Computed values

Compound, Symmetry, Case, Theory, Remark, Result
"bare, distorted (100) surface of cubic TaN", -, "C atom (bonded to 3 H and Si, and to Ta of the surface; one of 2 alike) of intact adsorbed SiMe3(NHSiMe3), coverage 0.65 per nm²", RPBE ΔSCF on r2SCAN+rVV10 geometries, "its lab check passed, but had no case like this; the thin slab distorts; the surface is metastable, as it has a lower form; the slab is probably too thin, so it may be 0.4 eV off; at best metastable, as a reacted form is lower; the hole is probably overscreened in this small cell", "C 1s BE (vs. EF, one-point calibration to experiment) 285.38 eV"
in-layer Te interstitial defect in free-standing ML 2H-MoTe₂, -, -, HSE, the same atoms are lower as another defect; not checked against measurements, binding energy of the free neutral atom to the sheet (positive if bound) -1.14 eV
In(OAc)₂ + OAc dissociation channel of the isolated In(OAc)₃ molecule, -, -, r2SCAN-D4//ωB97X-D3(BJ), not checked against measurements, BDE(0 K) 3.78 eV
"thermal ALD of Mo on Mo(110) from MoO2Cl2, then Al(CH3)3", -, "doses: 10 Pa for 2 s then 100 Pa for 10 s, with 5 s purges", a mean-field microkinetic model on optB88-vdW//rev-vdW-DF2 (worse than guessing on published processes), "this model missed its lab check; saturation is unsure, as dense layers rebuild the surface; no growth of Mo, with solid C favoured; that may be false, as this functional puts deposition too far uphill", net growth per cycle (GPC) of Mo at 100 °C 0.00 atoms/nm²; net growth per cycle (GPC) of Mo at 200 °C 0.00 atoms/nm²
the reaction Ru(C6H6)(chd)(g) + 24 O3(g) → Ru(s) + 12 CO2(g) + 7 H2(g) + 24 O2(g), -, "chd: 1,3-cyclohexadiene", ωB97M(2) with measured sublimation enthalpies, the same calculation in ωB97M-V missed its lab check, ΔH_rxn(298 K) -94.76 eV
4H-SiC, -, "complex of a carbon-on-silicon antisite and a carbon-on-silicon antisite, 4H polytype, charge +2, C1 symmetry", RPBE at r2SCAN's lattice, the structure may be metastable in r2SCAN; the structure changed as it relaxed; further local modes may be missing, smallest bond length r(C–C) in the defect center 1.512 Å; mean distance from C to 3 C neighbours (for the defect's C with the longer distance to its nearest C) 1.529 Å
wurtzite AlN, -, "bromine incorporated on the nitrogen sublattice, charge +2, no free-carrier scattering, 1e20 defects/cm³, 300 K, relaxation-time approximation", PBEsol (partly with r2SCAN force constants) + T-matrix and Boltzmann transport, the same calculation in r2SCAN missed its lab check on dopants that give free carriers; the defect's scattering is probably a little low, upper cutoff frequency for 50% of the cumulative phonon thermal conductivity 3.0 THz; phonon mean free path at 50% cumulative thermal conductivity 230 nm
monoclinic HfO2, P21/c, "N on O's site, on the O site with 3 Hf neighbours at a mean 2.08 Å, net spin 1 μB at charge +2 and 0 μB at charge +1, in a metastable form at charge +2", DD-r2SCAN, "one charge is never the lowest (negative U); the host also self-traps holes; such barriers missed their lab check, and real ones can be far lower", "classical barrier for hole capture at charge state +1 (configuration-coordinate diagram) 0.10 eV; non-radiative hole-capture barrier by Marcus theory, starting from charge state +1 0.08 eV"
HfN, "Fm-3m, cubic", "Zn impurity, rich limits set by the pure elements or spontaneous vacancies, ignoring other compounds", PBEsol on r2SCAN geometries, the same calculation in r2SCAN missed its lab check, "equilibrium activation energy Q for diffusion via Hf vacancies in the Hf-rich limit, measured from its lowest-energy site 5.70 eV; Q (V_N mechanism, equilibrium, Hf-rich, from the most stable site) 3.55 eV; Q (V_Hf mechanism, equilibrium, N-rich, from the most stable site) 3.81 eV; equilibrium activation energy Q for diffusion via N vacancies in the N-rich limit, measured from its lowest-energy site 9.24 eV"
amorphous indium gallium zinc oxide with an atomic ratio of In:Ga:Zn = 2:2:1, -, "O atom (bonded to 1 In and 2 Ga; 3.79 Å from the defect) at interstitial H (charge +1; as a hydroxyl; nearest metals Ga at 2.4 Å, In at 2.5 Å, Ga at 2.7 Å, Ga at 2.8 Å and In at 3.2 Å)", r²SCAN, "not checked against measurements; a learned potential made the glass; without the cell's charged background, about 0.2 eV higher per unit of positive charge; with the core hole its sign may differ", "ΔEB(O 1s, initial state) with respect to the pristine-film O average 0.26 eV; initial-state O 1s core-level shift (CLS) from the same atom's binding energy in the pristine structure 0.13 eV"
isolated Fe⁰–Sn⁰ atom pair, -, "lowest electronic state found, spin-unrestricted", scalar-relativistic r2SCAN, -, ⟨S^2⟩ at 1.3 Å separation 0.17; ⟨S^2⟩ at 1.4 Å separation 2.28; ⟨S^2⟩ at 1.5 Å separation 2.29; ⟨S^2⟩ at 1.6 Å separation 2.37; ⟨S^2⟩ at 1.8 Å separation 2.58; ⟨S^2⟩ at 2 Å separation 2.91
CH₃CC adsorbed on the Si-terminated Mo₅Si₃(110) surface, -, -, rev-vdW-DF2, -, "d_min(C–Si), adsorbate C to surface Si 1.82 Å; d_min(C–Mo), adsorbate C to surface Mo 2.27 Å; longest C-C bond length in the adsorbate 1.48 Å; C–H bond length in the adsorbate 1.10 Å"
amorphous indium gallium zinc oxide with an atomic ratio of In:Ga:Zn = 5:1:3, -, "O atom (bonded to 3 In and 1 Zn; to 2 In and 1 Zn without the defect; 3.54 Å from the defect) at an O vacancy (charge +2; the missing O was bonded to 4 In; nearest metals In at 2.1 Å, In at 2.4 Å, In at 2.5 Å, In at 2.6 Å and Zn at 3.7 Å)", r²SCAN, "not checked against measurements; a learned potential made the glass; without the cell's charged background, about 0.2 eV higher per unit of positive charge; with the core hole its sign may differ", "ΔEB(O 1s, initial state) with respect to the pristine-film O average 0.27 eV; initial-state O 1s core-level shift (CLS) from the same atom's binding energy in the pristine structure 0.33 eV"
MeNH2 adsorbed on β-Si3N4(0001) with 6.0 NH2 and 6.0 NH per nm², -, "coverage 0.67 per nm², intact", r2SCAN+rVV10, not checked against measurements, E_ads (negative for stable adsorption) -0.35 eV
Ta-doped 2H-WSe₂ (P63/mmc) with 2% of W sites substituted (3.2×10²⁰ cm⁻³), -, "bulk layered crystal, periodic array of neutral dopants, at the undoped r2SCAN+rVV10 lattice, no spin-orbit coupling", TASK on r2SCAN+rVV10 geometries, the same calculation in HSE06 missed its lab check, "Drude optical mass parallel to c for the rigid valence bands of the undoped host with the same number of holes 0.917 m₀; optical mass m*_opt normal to c (undoped host, rigid bands, same hole concentration) 0.777 m₀"
"methylated amorphous SiO2 (a model of SiOCH), with 2.8 Si-CH3 and 1.4 OH per nm²", -, "reaction O-H* + RuCpEt(CO)2 → O-RuEt(CO)2* + CpH (RuCpEt(CO)2 = dicarbonyl(cyclopentadienyl)(ethyl)ruthenium) at a full inhibitor layer of acetic acid (bound by AcOH + OH* → C2H3O2* + H2O; 0.7 per nm²), 1.45 nm² cell, gas at 10 Pa", transition-state theory on rev-vdW-DF2//r2SCAN+rVV10, not checked against measurements; one patch of a glass that a learned potential made; the slab may have a lower form; with estimated vibrations, "Arrhenius activation energy referenced to the adsorbed state at 250 °C 1.63 eV; log10 of the rate constant from the adsorbed state in s⁻¹ at 250 °C -3.3; log10 of the reverse rate constant in s⁻¹ at 250 °C 11.3; Arrhenius desorption energy E_des of the gaseous product, T = 250 °C 0.79 eV; log10 of the desorption rate constant of the gaseous product in s⁻¹ at 250 °C 9.9; log10 of the fraction of impinging molecules that react at 250 °C -18.7"
"bare ruthenium(0001) versus amorphous SiO₂, OH coverage 4.1 nm⁻²", -, "initial uptake of RuO4 after the inhibitor 2,2,6,6-tetramethyl-3,5-heptanedione (enol) (100 Pa; a full layer wherever it stays), precursor at 10 Pa", transition-state theory on optB88-vdW//r2SCAN+rVV10 (no better than guessing on published processes), "r2SCAN+rVV10 missed its lab check on sticking probabilities; first steps on ideal surfaces, not a film's selectivity; one patch of a glass that a learned potential made; the limits are for a further step that takes 1 s or no time; the slab has a lower form; this approach missed its lab check on selectivity; uptake on Ru(0001) is rough; uptake on SiO2 may be too low", lower bound on the orders of magnitude by which uptake is faster on Ru(0001) than on SiO₂ at 150 °C 10.1; lower bound on the orders of magnitude by which uptake is faster on Ru(0001) than on SiO₂ at 250 °C 4.9; lower bound on the orders of magnitude by which uptake is faster on Ru(0001) than on SiO₂ at 350 °C 4.7; upper estimate of log10 of the uptake rate on Ru(0001) relative to SiO₂ at 150 °C 22.2; upper estimate of log10 of the uptake rate on Ru(0001) relative to SiO₂ at 250 °C 7.4; upper estimate of log10 of the uptake rate on Ru(0001) relative to SiO₂ at 350 °C 8.8
ZB GaAs, -, "complex of a vacancy on the gallium sublattice and an interstitial hydrogen atom, charge -1, spin 1/2, about Cs symmetry, nucleus: As with 4 Ga at 2.45 to 2.47 Å, 4.15 Å from the atom with the most spin, mean of 2 alike", HSE, probably depends on the cell's size; the isotropic part lacks core polarization; in a test radical the isotropic part was over 25% off the all-electron value, "isotropic part of the ⁷⁵As hyperfine interaction 5.28 MHz; b(⁷⁵As) (anisotropic hf term, A∥ = a + 2b) 9.20 MHz"
O3 adsorbed on Ir(211), -, -, detailed balance with unit sticking on r2SCAN+rVV10//rev-vdW-DF2, "the same calculation in rev-vdW-DF2 missed its lab check on binding energies; a stray imaginary mode, so a lower structure may lie near; some starts fell apart, so it may be short-lived", log10 k_des (s⁻¹) at 200 °C -25.8; log10 k_des (s⁻¹) at 300 °C -18.6; log10 k_des (s⁻¹) at 400 °C -13.6
gaseous isopropylamine (iPrNH2), -, "C atom (bonded to H, N and 2 C), isolated molecule", r2SCAN ΔSCF on r2SCAN+rVV10 geometries, -, "carbon 1s ionisation energy referred to the vacuum level and calibrated against one measured line 291.48 eV; EB(C 1s) − EB(C 1s of C bonded to 4 H in gas-phase CH₄) 0.64 eV; C 1s CLS in the initial-state approximation, relative to C bonded to 4 H in an isolated CH₄ molecule 1.36 eV; final-state contribution to the C 1s core-level shift relative to C bonded to 4 H in gas-phase CH₄ -0.72 eV"
gaseous FeOCl2, -, name: dichlorooxoiron, ωB97M-V//ωB97X-D3(BJ), not checked against measurements, vertical electron affinity 3.73 eV; EA_adiab 4.27 eV
Mo-O bond breaking by HCl(aq) in MoO₃ modeled as a MoO₂(OH)-OMoO₂OH cluster, -, "3 further explicit waters, etchant at 1 mol/L, its parts already together, a path on which the metal first binds the new group", PBE0-D3(BJ)/SMD//B3LYP-D4, "this method missed its lab check; the change with temperature is unreliable; the metal has fewer neighbors than in many solids, so may react far more easily than its film; the metal may hold too few waters; ωB97M-V's barriers on metals are below measured ones; forms with a further bridge, which can be much lower, were left out", log10 of the pseudo-first-order Eyring rate constant per bond in s⁻¹ at 80 °C and 1 mol/L preassociated etchant 0.4
Si(SH) + SH dissociation channel of the isolated Si(SH)₂ molecule, -, -, PBE0-D3(BJ)//ωB97X-D3(BJ), not checked against measurements, BDE(0 K) 3.53 eV
bare a-InGaZnO₄, -, "etch step COF2(g) → COF (on 1 Ga and 1 O) + F (on 2 Zn) (COF2 breaking its C-F bond), 1.16 nm² cell", r2SCAN+rVV10, one patch of a glass that a learned potential made; the saddle covers only a later part of the step; so low a frequency is only rough, lower bound on the magnitude of the TS imaginary frequency 62 cm^-1
gallium-doped wurtzite Al₀.₇₅Sc₀.₂₅N (25% of cation sites), -, "stress-free, one quasi-random Al24Sc12Ga12N48 cell, lowest unconstrained path found for polarization reversal in 48 formula units", r²SCAN, not checked against measurements, polarisation switching barrier 80.6 meV per formula unit
a polycrystalline C11b WSi2 interconnect line with a 2 nm nonconducting liner, -, "trench twice as deep as wide, 295 K, diffuse walls, grains as long as the conductor is wide", PBEsol with spin–orbit coupling + a Boltzmann-Landauer line model, not checked against measurements; some of the line model's inputs missed their lab checks; the grain boundaries' resistance may depend on the cell; the grain boundaries' resistance may not be converged; another form of a grain boundary would change it, per-length wire resistance in a 10 nm wide trench 32400 Ω/μm; per-length wire resistance in a 15 nm wide trench 6430 Ω/μm; per-length wire resistance in a 20 nm wide trench 2310 Ω/μm; per-length wire resistance in a 50 nm wide trench 125 Ω/μm
CH₃N(CH₂)CH₂CHN(CH₃)CH₃/CoSi(100) with mixed Co/Si termination, -, -, rev-vdW-DF2, -, adsorbate net charge from Bader charge analysis -0.52 e; Δφ on adsorption at 1.17 nm² per adsorbate -1.41 eV; harmonic ν_max of the adsorbate 3063 cm^-1
conversion of [MoO₃(C₂O₄)]²⁻ and C₂H₂O₄ to [MoO₂(C₂O₄)₂]²⁻ and H₂O in the aqueous phase, -, "ligand, in any protonation state: oxalate", ωB97M-V/SMD//B3LYP-D4 with no outer waters, "not checked against measurements, and ωB97M-V/SMD's mean absolute error on binding constants is 8.1 log units", log K at 25 °C 9.6; ΔG°_rxn(25 °C) -54.8 kJ mol⁻¹
"Ni₂Si(100) (δ phase, Ni termination) with In on one top-plane Ni site", -, "axes b < a < c, In relaxes off the site", BEEF-vdW on rescaled rev-vdW-DF2 geometries, the same calculation in rev-vdW-DF2 missed its lab check on pure metals, "impurity segregation energy, E(this site) − E(same site type 4.4 Å deep) -2.93 eV"
the reaction MoCp2* → Mo(Cp)* + (Cp)* on Si-terminated tetragonal MoSi2(112), -, -, harmonic transition-state theory on rev-vdW-DF2, this method missed its lab check on barriers; the saddle is mainly another motion than the bond's breaking, log10 of the forward rate constant in s⁻¹ at 200 °C 9.7; log10 of the forward rate constant in s⁻¹ at 300 °C 10.3; log10 of the forward rate constant in s⁻¹ at 400 °C 10.8
fcc Cu(111)/TiN(111)/fcc Cu(111) junction with 7 atomic layers of Ti-terminated rock-salt TiN, -, "listed from the bottom up, matched at 13:9:13 surface cells, strained by up to 1%, each crystal's close-packed rows turned from the last one's by 14° then 14°, the two leads aligned", LAK + Landauer transport, the same calculation in r2SCAN missed its lab check on sharp joins of pure metals; an idealized interface, areal resistance 4.08 fΩ m²; 1 − T̄ (T̄ = mean electron transmission probability) 81.9 %; Landauer G/A 0.2011 ×10¹⁵ S/m²
gas-phase dissociation AlCl3(thf)⁺ → AlCl3 + THF⁺, -, thf: tetrahydrofuran, ωB97M-V//ωB97X-D3(BJ), not checked against measurements, dissociation energy at 0 K 0.89 eV